With harmonic transition-state theory on RPBE//rev-vdW-DF2, we obtain for the reaction CH3OH* + F* → CH3O* + HF* on the Ru(0001) surface (remark: a lower minimum lies just before the saddle) a 200 °C forward rate constant per site at unit coverages, log10(k/s⁻¹) of 11.0, a 300 °C forward rate constant per site at unit coverages, log10(k/s⁻¹) of 11.3 and a 400 °C forward rate constant per site at unit coverages, log10(k/s⁻¹) of 11.6.
With harmonic transition-state theory on r2SCAN+rVV10//rev-vdW-DF2, we obtain for the elementary step Al(CH3)3* + TaI5* → Al(CH3)3I* + TaI4* on Al-terminated Al3Ta(110) (remark: the same calculation in rev-vdW-DF2 missed its lab check on barriers; only an estimate, as no saddle converged; further bonds break past the saddle) a 200 °C forward rate constant per site at unit coverages, log10(k/s⁻¹) of 4.8, a 300 °C forward rate constant per site at unit coverages, log10(k/s⁻¹) of 6.0, a 400 °C forward rate constant per site at unit coverages, log10(k/s⁻¹) of 6.9 and a lg(k_rev/s⁻¹) at 300 °C, site-normalised, unit coverages of -0.3.
Calculations on CCHCHC(C)CHC* → CCHCHCC* + CHC* on Rh(211) with harmonic transition-state theory on optB88-vdW//rev-vdW-DF2 (remark: the same calculation in rev-vdW-DF2 missed its lab check on barriers) yield a log10(kf/s⁻¹) at 200 °C of 1.1, a log10(kf/s⁻¹) at 300 °C of 3.3, a log10(kf/s⁻¹) at 400 °C of 4.8 and a lg(k_rev/s⁻¹) at 300 °C, site-normalised, unit coverages of -1.1.
Calculations on the reaction MoO2(acac)* → MoO2* + acac* on Mo(111) (acac: acetylacetonate) with harmonic transition-state theory on optB88-vdW//rev-vdW-DF2 (remark: the same calculation in rev-vdW-DF2 missed its lab check on barriers; an earlier saddle may be higher; no saddle, and the path may rise further) yield a log10(kf/s⁻¹) at 200 °C of 8.1, a log10(kf/s⁻¹) at 300 °C of 9.0, a log10(kf/s⁻¹) at 400 °C of 9.6 and a lg(k_rev/s⁻¹) at 300 °C, site-normalised, unit coverages of 3.5.
With harmonic transition-state theory on RPBE//rev-vdW-DF2, we obtain for the reaction AlH(Cp)* → AlH* + (Cp)* on Al/Sc-terminated Al3Sc(111) a log10(kf/s⁻¹) at 200 °C of 5.2, a log10(kf/s⁻¹) at 300 °C of 6.6, a log10(kf/s⁻¹) at 400 °C of 7.5 and a lg(k_rev/s⁻¹) at 300 °C, site-normalised, unit coverages of 5.9.
With harmonic transition-state theory on rev-vdW-DF2, we obtain for the reaction CHCC* → CH* + C2* on Al-terminated Al3Ti(110) (remark: this method missed its lab check on barriers) a log10(kf/s⁻¹) at 200 °C of -4.3, a log10(kf/s⁻¹) at 300 °C of -1.3, a log10(kf/s⁻¹) at 400 °C of 0.9 and a lg(k_rev/s⁻¹) at 300 °C, site-normalised, unit coverages of 4.1.
Calculations on CH3N(ads) → CH3(ads) + N(ads) on Si-terminated tetragonal MoSi2(112) with harmonic transition-state theory on RPBE//rev-vdW-DF2 yield a log10(kf/s⁻¹) at 200 °C of -5.2, a log10(kf/s⁻¹) at 300 °C of -1.8 and a log10(kf/s⁻¹) at 400 °C of 0.6.
Calculations on the reaction Co(iPr-amd)* → Co* + iPr-amd* on Co/Si-terminated CoSi(100) (iPr-amd: N,N'-diisopropylacetamidinate) with harmonic transition-state theory on RPBE//rev-vdW-DF2 (remark: DFT didn't follow the whole path) yield a log10(kf/s⁻¹) at 200 °C of 0.9, a log10(kf/s⁻¹) at 300 °C of 3.1, a log10(kf/s⁻¹) at 400 °C of 4.6 and a lg(k_rev/s⁻¹) at 300 °C, site-normalised, unit coverages of 3.7.
With harmonic transition-state theory on RPBE//rev-vdW-DF2, we obtain for *CH3CH2CH2CH → *CH3CH2CH2C + *H on the Ni/Si-terminated NiSi(111) facet a log10(kf/s⁻¹) at 200 °C of 1.7, a log10(kf/s⁻¹) at 300 °C of 3.7, a log10(kf/s⁻¹) at 400 °C of 5.1 and a lg(k_rev/s⁻¹) at 300 °C, site-normalised, unit coverages of 3.3.
With harmonic transition-state theory on rev-vdW-DF2, we obtain for C2H2* → 2 CH* on Zn-precovered Ir(111) (15.5 Zn/nm²) (A = 1.03 nm²) (remark: this method missed its lab check on clean surfaces' barriers; the saddle has no imaginary mode on a rigid slab) a log10(kf/s⁻¹) at 200 °C of -9.9, a log10(kf/s⁻¹) at 300 °C of -5.9, a log10(kf/s⁻¹) at 400 °C of -3.1, a lg(k_rev/s⁻¹) at 300 °C, site-normalised, unit coverages of 9.9 and a log10 of the reaction probability per incident gas molecule at 300 °C of -16.3.
Calculations on the reaction CH3C(C)C(CH)CH3* → CH3C(C)CCH3* + CH* on Ru/Si-terminated CsCl-type RuSi(110) with harmonic transition-state theory on rev-vdW-DF2 (remark: this method missed its lab check on barriers) yield a log10(kf/s⁻¹) at 200 °C of 0.0, a log10(kf/s⁻¹) at 300 °C of 2.4, a log10(kf/s⁻¹) at 400 °C of 4.1 and a lg(k_rev/s⁻¹) at 300 °C, site-normalised, unit coverages of 5.1.
Calculations on the reaction Mo(C6H6)* → Mo* + C6H6* on Mo/N-terminated β-Mo2N(001) with harmonic transition-state theory on r2SCAN+rVV10//rev-vdW-DF2 (remark: the same calculation in rev-vdW-DF2 missed its lab check on barriers; DFT didn't follow the whole path) yield a log10(kf/s⁻¹) at 200 °C of 5.3, a log10(kf/s⁻¹) at 300 °C of 6.4, a log10(kf/s⁻¹) at 400 °C of 7.2 and a lg(k_rev/s⁻¹) at 300 °C, site-normalised, unit coverages of 5.6.